Calculations on CuLiRb2H4 [Fddd] with r²SCAN yield a formation energy of -0.28 eV per atom.
With r²SCAN, we obtain for Ag2Pt5Fe [I4/mmm] a formation energy of -0.15 eV per atom.
With r²SCAN, we obtain for Ta9O25P [I-4] a formation energy of -3.04 eV per atom.
Calculations on MnBiLi4O6 [C2] with r2SCAN+U yield a formation energy of -1.87 eV per atom.
Calculations on Pu2CdBa3O9 [P321] with r2SCAN+U yield a formation energy of -2.94 eV per atom.
With r2SCAN+U, we obtain for NiPbCsF6 [P312] a formation energy of -2.41 eV per atom.
Calculations on ScTi2Mo [P4/mmm] with r²SCAN yield a formation energy of 0.01 eV per atom.
With r²SCAN, we obtain for Zr2Ag2GeSiAs2 [P-4m2] a formation energy of -0.56 eV per atom.
With r²SCAN, we obtain for Zn5MgBa6 [Cmmm] a formation energy of -0.13 eV per atom.
With r²SCAN, we obtain for Ta2RuPtSn2 [I-42d] a formation energy of -0.47 eV per atom.
Calculations on Y5In4 [P63/mcm] with r²SCAN yield a formation energy of -0.58 eV per atom.
With r2SCAN+U, we obtain for Cu2BiO3 [C2/m] a formation energy of -0.91 eV per atom.